crystal & symmetry & system & theory & remark & result \\
\hline
gas-phase ion-pair formation e⁻ + AcOEt → OAc⁻ + C2H5⁺ + e⁻ & - & parent molecule: ethyl acetate & PBE0-D3(BJ)//ωB97X-D3(BJ) & not checked against measurements & thermochemical threshold E_th(0 K) 8.71 eV \\
bixbyite In2O3 & #206 & complex of an O self-interstitial and an O self-interstitial, charge +1, spin 1/2, about C1 symmetry, nucleus: In with 6 O at 2.11 to 2.24 Å, 4.63 Å from the atom with the most spin & hybrid DFT (HSE06) & the isotropic part lacks core polarization & isotropic hyperfine coupling constant a_iso for ¹¹⁵In -6.22 MHz; ¹¹⁵In dipolar hyperfine coupling T (A∥ = A_iso + 2T) 0.26 MHz \\
a Si dangling bond (backed by three Si) near the interface of HfO2/SiO2 on Si(001) & - & 0.4 Å into the Si from interface 1, the upper (001) face of Si against SiO2, total charge 0, reaction: Si-H → bare Si + H in a nearby bond & r2SCAN + harmonic transition-state theory & one path at one site in one model; only H's modes are counted; no tunnelling; the same calculation in HSE06 missed its lab check & k_f,H/k_f,D at 125 °C 1.9; k_f,H/k_f,D at 400 °C 1.6 \\
BCl3 on hydroxylated rutile SnO2(110) (4.7 terminal OH, 4.7 bridging OH per nm²) & - & coverage 0.78 per nm², intact & r2SCAN+rVV10 & - & shortest adsorbate–surface B–O distance 1.47 Å; min. d(H···Cl), H-bond with surface O-H as the donor 2.06 Å; largest Δd(B-Cl) on adsorption 0.171 Å \\
H-covered diamond(111) & - & reaction CH3(g) + H* → CH4(g) (abstraction by a radical) at a surface C atom, 0.88 nm² cell & rev-vdW-DF2//r2SCAN+rVV10 & r2SCAN+rVV10 missed its lab check on barriers & barrier height referenced to the adsorbed state 0.23 eV; relative energy of the transition state (zero = separated reactants) 0.11 eV; E_a,rev (from adsorbed products) 0.59 eV; energetic span δE, max(E_j − E_i) with state j after state i, desorption included 0.23 eV \\
5-layer stack of WSe2 in AbA BcB CbC AcA CaC stacking & - & sites lettered from the bottom, anions in capitals & rev-vdW-DF2 & not checked against measurements & lattice constant set equal to that of the freestanding monolayer 3.299 Å; layer-layer binding energy per vdW interface 22.79 meV Å⁻²; potential step ΔV (upper minus lower vacuum) -0.1 mV; P_2D (out of plane, positive upward) -0.001 pC/m \\
gaseous gallium monochloride (GaCl) & - & Ga atom (bonded to Cl), isolated molecule & HSE06 ΔSCF on r2SCAN+rVV10 geometries & its lab check passed, but lacked some of these elements; its calibration, in a metal, may not carry over & Ga 2p3/2 BE (vs. E_vac, one-point calibration to experiment) 1125.44 eV \\
cubic BAs & F-43m & Ti on B's site, neutral, 1 unpaired electron, Ti relaxed off the site, like an interstitial beside a vacancy, 1e20 defects/cm³ & PBEsol (partly with r2SCAN force constants) + T-matrix and Boltzmann transport & the same calculation in r2SCAN missed its lab check; leaves out scattering by the defect's spin or reorientation; rough, as its electronic state depends on the k-points; sensitive to a small gap between the defect's levels & average phonon-defect scattering rate at 1.5 THz due to force-constant changes only 5.2 ns⁻¹; average phonon-defect scattering rate at 2 THz due to force-constant changes only 67 ns⁻¹; average phonon-defect scattering rate at 3 THz due to force-constant changes only 150 ns⁻¹; average phonon-defect scattering rate at 4 THz due to force-constant changes only 130 ns⁻¹; average phonon-defect scattering rate at 6 THz due to force-constant changes only 150 ns⁻¹; average phonon-defect scattering rate at 8 THz due to force-constant changes only 100 ns⁻¹ \\
clean Mo(110) surface & - & surface Mo atom (bonded to 10 Mo, and to Mo and Cl of the adsorbate; level with the adsorbate-free surface's top heavy atom; one of 3 alike) beside the adsorbed product of the step MoCl5 → MoCl4* + Cl*, coverage 0.89 per nm² & r2SCAN+rVV10 & the product may have lower forms & shortest Mo–Mo bond length 2.65 Å; upper end of the Mo–Mo bond-length range 3.18 Å; bond length from surface Mo to adsorbate Mo 2.46 Å; r(Mo_surf–Cl_ads) 2.52 Å \\
γ-InSe & - & Si interstitial, in the growth that favours it most, with chemical potentials relative to the elements of 0 eV for Si & r2SCAN+rVV10 with HSE06 band edges & a lower state may be missing; not checked against measurements & ΔE_f(q = +2) with the Fermi energy at the VBM 1.54 eV; ΔE_f(q = 0) with the Fermi energy at the VBM 2.91 eV; ΔE_f(q = -1) with the Fermi energy at the VBM 4.08 eV; ΔE_f(q = -2) with the Fermi energy at the VBM 5.37 eV; E_form (E_F at midgap) 2.70 eV \\
polar orthorhombic (Pca21) HfO2 with Lu on 3.12% of the cation sites and Nb on 3.12% of the cation sites & - & stress-free, one quasi-random Hf30LuNbO64 cell, uniform polarization reversal with oxygen crossing the cation planes, through Pbcm & r2SCAN+rVV10 & - & mean anion–cation relative displacement 0.690 Å; effective anion charge averaged over the switching path -2.04 e \\
amorphous In-Zn oxide (In:Zn = 1:3) & - & Zn atom (with a share of the trapped electrons; neighbours O at 1.90, 1.94 and 1.99 Å; nearest metal In at 2.66 Å; 2.36 Å from the defect) at interstitial H (charge -1; as a hydroxyl; nearest metals Zn at 2.4 Å, Zn at 2.4 Å, In at 2.5 Å, In at 2.6 Å and Zn at 3.4 Å) & DFT (r2SCAN) & a learned potential made the glass; it may ionize in a larger cell; metals trap two of the electrons, and in HSE06 such forms are almost never as stable as charge +1 & Δn_s in the atomic sphere relative to the same atom without the defect 0.07 \\
NiSi2 & - & A step (close-packed, with a square microfacet) on the (111) surface, fluorite structure, unreconstructed, terrace ending in a whole Si-Ni-Si layer, one layer high, from the vicinal (112) surface with terraces 8.8 Å wide, lowest-energy edge termination in PBEsol at midway chemical potentials, whose least coordinated atom is Si with 5 neighbours, stoichiometric, for the Ni atom with 5 neighbours within 2.80 Å & DFT-PBEsol & - & z − z_bulk (z along the outward normal of the vicinal surface) -0.17 Å; average change from bulk in the lengths of bonds to neighboring atoms -2.9 %; centre of the occupied d band (ε_d − E_F) -2.51 eV \\
wurtzite AlN with In on 16.7% of the cation sites & - & (0001) film at +1% biaxial strain, one quasi-random Al40In8N48 cell, lowest unconstrained path found for polarization reversal in 48 formula units & HSE06 on r2SCAN+rVV10 geometries & - & computed energy gap (at the transition state) 3.81 eV \\
amorphous oxide with a metal composition of In:Ga:Zn = 1:2:1 & - & In atom (neighbours O at 2.16, 2.20, 2.21, 2.24, 2.32 and 2.34 Å; nearest metal Ga at 3.06 Å; 2.68 Å from the defect) at an O vacancy holding one H (charge 0; as H on metal; the missing O was bonded to 1 In and 2 Ga; nearest metals In at 1.7 Å, Ga at 1.8 Å, In at 2.7 Å, Ga at 2.8 Å and Ga at 3.3 Å) & LAK on r2SCAN geometries & not checked against measurements; a learned potential made the glass; it may ionize in a larger cell; the isotropic part lacks core polarization; this form is never the stable one in HSE06 & ¹¹⁵In Fermi contact hyperfine coupling 125 MHz; weakest principal hyperfine coupling to the indium-115 nucleus 124 MHz; middle eigenvalue of the In-115 hyperfine matrix (ordered by magnitude) 125 MHz; principal ¹¹⁵In hyperfine coupling constant of greatest magnitude 126 MHz \\
β-Si3N4(0001) (6.0 NH2/nm², 6.0 NH/nm²) & - & surface N atom (bonded to H and Si, and to Zr of the adsorbate; accepting an H bond from N; 0.1 Å above the adsorbate-free surface's top heavy atom) beside the adsorbed product of the step N-Zr(NMe2)3* + NH3 → N-Zr(NH2)(NMe2)2* + HNMe2 (earlier: Zr(NMe2)4 binds at N-H and loses NMe2 as HNMe2), coverage 0.67 per nm² & r2SCAN on r2SCAN+rVV10 geometries & the product may have lower forms & ground-state Bader charge of N -1.81 e; N Bader charge (core-hole state, incl. hole charge) -1.49 e \\
exchange reaction ZrF4(g) + Al(C2H5)3(g) → Zr(C2H5)F3(g) + Al(C2H5)2F(g) & - & - & CCSD(T)//ωB97X-D3(BJ) & not checked against measurements & enthalpy change from reactants to products at 298 K 12.1 kJ mol⁻¹ \\
4H-SiC & P63mc & Au on Si's site, on the hexagonal site of Si, net spin 2 μB at charge +1 and 3 μB at charge 0 & hybrid DFT (HSE06) & such energies were too low in their lab check & vertical emission energy for radiative capture of an electron by the defect in charge state +1 2.42 eV; vertical photoionization energy for electron emission from charge state 0 2.88 eV; vertical optical emission energy, defect to valence band, charge 0 before capture 0.26 eV; vertical optical transition energy for hole ionization at q = +1 0.72 eV \\
CH3CH2CH2CH3 adsorbate on the Co/Si-terminated CoSi(100) facet & - & - & optB88-vdW//rev-vdW-DF2 & the same calculation in rev-vdW-DF2 missed its lab check on binding energies & free energy of adsorption with harmonic vibrational contributions at 200 °C and 10 Pa 0.49 eV; free energy of adsorption with harmonic vibrational contributions at 300 °C and 10 Pa 0.72 eV; free energy of adsorption with harmonic vibrational contributions at 400 °C and 10 Pa 0.95 eV \\
gas-phase dissociative ionization e⁻ + n-C3F7 → C3F6 + F⁺ + 2 e⁻ & - & parent molecule: heptafluoropropyl radical & ωB97M-V//ωB97X-D3(BJ) & not checked against measurements & thermochemical threshold E_th(0 K) 19.94 eV \\
a-InGaZnO4 cooled at a rate of 270 × 10¹² K/s & - & O atom (bonded to 3 In; 4.00 Å from the defect) at an O vacancy (charge +2; the missing O was bonded to 1 In, 1 Ga and 2 Zn; nearest metals Ga at 2.2 Å, In at 2.4 Å, Zn at 2.7 Å, Zn at 2.9 Å and Ga at 3.3 Å) & HSE06 on r2SCAN geometries & such values missed their lab check; a learned potential made the glass & ¹⁷O NMR quadrupolar coupling parameter C_Q 4.05 MHz \\
the gas-phase dissociation POBr → PBr + O & - & - & r2SCAN-D4//ωB97X-D3(BJ) & not checked against measurements & ΔE_diss(0 K) 6.37 eV \\
Cu native-oxide surrogate, Cu2O(100) with 5.6 bridging OH per square nanometer & - & reaction Hf(OiPr)4 → Hf(OiPr)3* + OiPr* (with further changes of bonds; Hf(OiPr)4 = tetraisopropoxohafnium), 1.43 nm² cell & r2SCAN+rVV10 & not checked against measurements; other bonds change too & ΔE, separated reactants → adsorbed products, annealed surface -1.67 eV \\
hydroxylated m-ZrO2(-111) surface (4.5 bridging OH/nm²) & - & tricarbonyl(trimethylenemethane)ruthenium adsorbed on a full inhibitor layer of (dimethylamino)trimethylsilane (bound by SiMe3(NMe2) + H* → SiC3H9* + C2H7N; 3.0 per nm²), 1.33 nm² cell & transition-state theory on HSE06-D3(BJ)//r2SCAN+rVV10 & not checked against measurements; with estimated vibrations & lg(k_des/s⁻¹), molecular desorption, T = 150 °C 12.9 \\